formula & symmetry & case & functional & remark & result \\
\hline
tetragonal perovskite barium titanate & - & hydrogen on the oxygen site, 1b site, CN = 2 (Ti), d_avg = 2.05 Å & r2SCAN with HSE06 band edges & the perfect host is probably unstable at 0 K; a further charge may be stable; this method missed its lab check & upper limit of the stable charge-state range 1 e; lowest stable defect charge state 0.00 e \\
B20 ruthenium monosilicide & - & hydrogen on the silicon site & r2SCAN with HSE06 band edges & a further charge may be stable; this method missed its lab check & upper limit of the stable charge-state range -1 e \\
zinc-blende ZnSe & - & chromium interstitial & DD-RSH-CAM & a lower state may be missing; a further charge may be stable; this method missed its lab check & upper limit of the stable charge-state range 2 e; lowest stable defect charge state 0.00 e \\
cassiterite (tin dioxide) & - & phosphorus on the tin site & r2SCAN with HSE06 band edges & a further charge may be stable; this method missed its lab check & upper limit of the stable charge-state range 1 e; lowest stable defect charge state 0.00 e \\
zinc-blende AlP & F-43m & Na on Al's site & DFT-HSE06 & - & upper limit of the stable charge-state range 1 e; lowest stable defect charge state -2 e \\
Pb2ZrTiO6 & R3m & In on Pb's site, on the 3a site with 9 O neighbours at a mean 2.77 Å & DD-RSH-CAM & this method missed its lab check & upper limit of the stable charge-state range 1 e; lowest stable defect charge state -1 e \\
2H-molybdenum diselenide & - & silicon interstitial & DD-RSH-CAM & a lower state may be missing; this method missed its lab check & upper limit of the stable charge-state range 2 e \\
disilicon dinitride oxide (Si₂ON₂) & Cmc2₁ & gold interstitial & DD-RSH-CAM & a lower state may be missing; the carriers may be the host's own; a charge may not be stable; a further charge may be stable; this method missed its lab check & upper limit of the stable charge-state range 3 e \\
β-silicon carbide & - & potassium interstitial & r2SCAN with HSE06 band edges & a lower state may be missing & upper limit of the stable charge-state range 1 e; lowest stable defect charge state 0.00 e \\
ordered Hf₀.₅Zr₀.₅O₂ & P-1 & tungsten interstitial, ordered alloy & DFT-HSE06 & a lower state may be missing; a further charge may be stable; this method missed its lab check & upper limit of the stable charge-state range 6 e; lowest stable defect charge state 0.00 e \\
Ga replacing one Ge atom in isolated 1L puckered GeSe & - & - & dielectric-dependent range-separated hybrid r2SCAN & - & largest stable q (signed) 1 e; lowest thermodynamically stable charge state -1 e \\
ordered In₀.₇₅Al₀.₂₅As & P-43m & antimony on the indium site, ordered alloy & DD-RSH-CAM & - & upper limit of the stable charge-state range 2 e; lowest stable defect charge state 0.00 e \\
alpha-quartz germanium dioxide & - & chromium on the germanium site & DD-RSH-CAM & this method missed its lab check & upper limit of the stable charge-state range 2 e; lowest stable defect charge state -1 e \\
γ-indium monoselenide & - & nitrogen on the selenium site, 3a site, CN = 3 (In), d_avg = 2.65 Å & DFT-HSE06 & not checked against measurements & upper limit of the stable charge-state range 0.00 e; lowest stable defect charge state -1 e \\
monoclinic zirconia & P2₁/c & selenium on the oxygen site, 4e site, 3 Zr + 1 O neighbors, mean distance 2.21 Å & DFT-HSE06 & a further charge may be stable & upper limit of the stable charge-state range 6 e; lowest stable defect charge state 0.00 e \\
InAl7N8 & Cm & O on N's site, an ordered alloy, on the 4b site with 3 Al + 1 In neighbours at a mean 1.92 Å & DFT-HSE06 & a lower state may be missing; a further charge may be stable; this method missed its lab check & upper limit of the stable charge-state range 1 e; lowest stable defect charge state -1 e \\
CuAu-I Ga₀.₅Al₀.₅As & - & carbon interstitial, ordered alloy & DFT-HSE06 & a lower state may be missing; this method missed its lab check & upper limit of the stable charge-state range 1 e; lowest stable defect charge state -2 e \\
diamond-cubic germanium & Fd-3m & substitutional nickel dopant & DFT-HSE06 & a further charge may be stable; this method missed its lab check & upper limit of the stable charge-state range 0.00 e \\
α-gallium oxide & - & boron interstitial & DD-RSH-CAM & a lower state may be missing; this method missed its lab check & upper limit of the stable charge-state range 3 e; lowest stable defect charge state 0.00 e \\
wurtzite zinc oxide & P6₃mc & hydrogen interstitial & DD-RSH-CAM & this method missed its lab check & upper limit of the stable charge-state range 1 e; lowest stable defect charge state 0.00 e \\
rhombohedral bismuth telluride & R-3m & copper on the bismuth site & DD-RSH-CAM & a further charge may be stable; this method missed its lab check & upper limit of the stable charge-state range 0.00 e; lowest stable defect charge state -2 e \\
α-germanium telluride & R3m & bismuth on the tellurium site & DD-RSH-CAM & this method missed its lab check & upper limit of the stable charge-state range 0.00 e; lowest stable defect charge state -1 e \\
GeAsSe & Pnna & copper interstitial & r2SCAN+rVV10 with HSE06 band edges & a lower state may be missing; a further charge may be stable & upper limit of the stable charge-state range 1 e; lowest stable defect charge state -1 e \\
ordered Ge₀.₂₅Si₀.₇₅ & P-4m2 & scandium on the germanium site, ordered alloy & DFT-HSE06 & this method missed its lab check & upper limit of the stable charge-state range 1 e; lowest stable defect charge state -1 e \\
cristobalite-like germanium diselenide & I-42d & molybdenum on the germanium site & DD-RSH-CAM & - & upper limit of the stable charge-state range 1 e; lowest stable defect charge state -3 e \\
aluminum antimonide (AlSb) & F-43m & cobalt on the aluminum site & r2SCAN+rVV10 with HSE06 band edges & a further charge may be stable; this method missed its lab check & upper limit of the stable charge-state range 0.00 e \\
3R-MoS2 & R3m & interstitial H & DFT-HSE06 & a lower state may be missing; not checked against measurements & upper limit of the stable charge-state range 1 e; lowest stable defect charge state -1 e \\
alpha-TeO2 & P41212 & Nb on Te's site & DFT-HSE06 & this method missed its lab check & upper limit of the stable charge-state range 1 e; lowest stable defect charge state -1 e \\
ceria (CeO₂) & - & indium on the cerium site & DFT-HSE06 & a further charge may be stable; not checked against measurements & upper limit of the stable charge-state range 2 e; lowest stable defect charge state -1 e \\
zinc-blende Ge₀.₅Si₀.₅ & - & gold interstitial & DFT-HSE06 & a lower state may be missing; a further charge may be stable; this method missed its lab check & upper limit of the stable charge-state range 1 e; lowest stable defect charge state 0.00 e \\
wurtzite BeO & P63mc & B on Be's site & DFT-HSE06 & this method missed its lab check & upper limit of the stable charge-state range 1 e; lowest stable defect charge state -1 e \\
yttrium aluminum garnet (YAG) & - & ruthenium interstitial & r2SCAN with HSE06 band edges & a lower state may be missing; a further charge may be stable & upper limit of the stable charge-state range 5 e; lowest stable defect charge state 0.00 e \\